{"formula": "As hopping along Si⁰-Si²⁺-O at a rough Si(001)/SiO2 interface (entry 27: Si-Si 2.45 Å, Si-O-Si 142°)", "xc": "PET-MAD (a learned potential)", "ΔE of the hop [eV]": 1.14, "energy barrier for the hop [eV]": 1.98}
{"formula": "single Xe atom moving along the O–Si⁴⁺–O linkage around site 21 (θ(Si–O–Si) = 150°, 141°) at the model B Si(001)–SiO₂ interface", "xc": "r²SCAN (CP2K, relaxed)", "ΔE of the hop [eV]": -0.858, "energy barrier for the hop [eV]": 5.42}